DFT results

CCSD(T)//ωB97X-D3(BJ) predicts that gaseous VO(NH2) (name: amidooxovanadium) (remark: not checked against measurements) has an IE_v of 7.84 eV, an adiabatic IE of 7.22 eV, an EA_vert of 1.18 eV, an adiabatic electron affinity Eea of 1.31 eV and a VDE of the anion of 1.32 eV.
PBE0-D3(BJ)//ωB97X-D3(BJ) predicts that gaseous IrO2H (name: hydridodioxoiridium) (remark: not checked against measurements) has an IE_v of 11.02 eV, an adiabatic IE of 10.83 eV, an EA_vert of 1.55 eV, an adiabatic electron affinity Eea of 1.94 eV and a VDE of the anion of 2.32 eV.
r²SCAN-D4//ωB97X-D3(BJ) predicts that gaseous MnO3Cl (name: chlorotrioxomanganese) (remark: not checked against measurements; the double hybrid and the other functionals disagree) has an IE_v of 11.94 eV, an adiabatic IE with rearrangement upon ionization of 11.53 eV, an EA_vert of 3.06 eV and an adiabatic electron affinity Eea of 3.47 eV.
CCSD(T)//ωB97X-D3(BJ) predicts that gaseous In(O)H (name: hydridooxoindium) (remark: not checked against measurements) has an IE_v of 9.45 eV, an adiabatic IE of 9.20 eV, an adiabatic electron affinity Eea of 0.90 eV and a VDE of the anion of 1.87 eV.
ωB97M-V//ωB97X-D3(BJ) predicts that gaseous SiHClBr2 (name: dibromochlorosilane) has an IE_v of 10.93 eV and an adiabatic IE of 10.38 eV.
PBE0-D3(BJ)//ωB97X-D3(BJ) gives gaseous TiCl(OH)3 (name: chlorotrihydroxotitanium) (remark: not checked against measurements) an IE_v of 10.84 eV, an adiabatic IE of 10.34 eV, an EA_vert of 0.12 eV, an adiabatic electron affinity Eea of 1.08 eV and a VDE of the anion of 1.88 eV.
r²SCAN-D4//ωB97X-D3(BJ) gives gaseous SiMe(NH2) (name: amido(methyl)silicon) (remark: not checked against measurements) an IE_v of 8.10 eV and an adiabatic IE of 7.65 eV.
B2GP-PLYP-D3(BJ)//ωB97X-D3(BJ) gives gaseous HfMe2 (name: dimethylhafnium) (remark: not checked against measurements; the spin-orbit correction may lower a closed shell slightly too much) an IE_v of 6.57 eV, an adiabatic IE of 6.34 eV, an EA_vert of 0.29 eV and an adiabatic electron affinity Eea of 0.35 eV.
B2GP-PLYP-D3(BJ)//ωB97X-D3(BJ) predicts that gaseous PCl4 (name: phosphorus tetrachloride) (remark: not checked against measurements) has an IE_v of 8.78 eV, an adiabatic IE of 6.86 eV, an EA_vert of 2.38 eV, an adiabatic electron affinity Eea of 3.65 eV and a VDE of the anion of 4.53 eV.
PBE0-D3(BJ)//ωB97X-D3(BJ) gives gaseous SiH2Et (name: ethyldihydridosilicon) (remark: not checked against measurements) an IE_v of 8.11 eV, an adiabatic IE of 7.10 eV, an EA_vert of 0.58 eV and a VDE of the anion of 1.56 eV.
CCSD(T)//ωB97X-D3(BJ) gives gaseous MoClBr4 (name: tetrabromochloromolybdenum) (remark: not checked against measurements) an IE_v of 8.84 eV, an EA_vert of 3.42 eV, an adiabatic electron affinity Eea of 4.21 eV and a VDE of the anion of 4.20 eV.
CCSD(T)//ωB97X-D3(BJ) gives gaseous In(OH) (name: hydroxoindium) (remark: not checked against measurements) an IE_v of 9.24 eV and an adiabatic IE of 9.17 eV.
ωB97M-V//ωB97X-D3(BJ) predicts that gaseous Ga(OH)2 (name: dihydroxogallium) (remark: not checked against measurements) has an IE_v of 8.82 eV, an adiabatic IE of 7.77 eV, an EA_vert of 1.59 eV, an adiabatic electron affinity Eea of 2.09 eV and a VDE of the anion of 2.52 eV.
PBE0-D3(BJ)//ωB97X-D3(BJ) gives gaseous Zn(OAc) (name: (acetato)zinc) (remark: not checked against measurements) an IE_v of 8.21 eV, an adiabatic IE of 8.00 eV, an EA_vert of 1.26 eV, an electron affinity (adiabatic, anion rearranged) of 1.74 eV and a vertical detachment energy of the rearranged negative ion of 2.43 eV.
PBE0-D3(BJ)//ωB97X-D3(BJ) predicts that gaseous GeMe2(OMe) (name: methoxodimethylgermanium) (remark: not checked against measurements) has an IE_v of 7.42 eV, an adiabatic IE of 6.32 eV, an EA_vert of 0.70 eV, an adiabatic electron affinity Eea of 1.43 eV and a VDE of the anion of 1.94 eV.
PBE0-D3(BJ)//ωB97X-D3(BJ) predicts that gaseous BMe2I (name: iododimethylborane) has an IE_v of 9.23 eV and an adiabatic IE of 9.07 eV.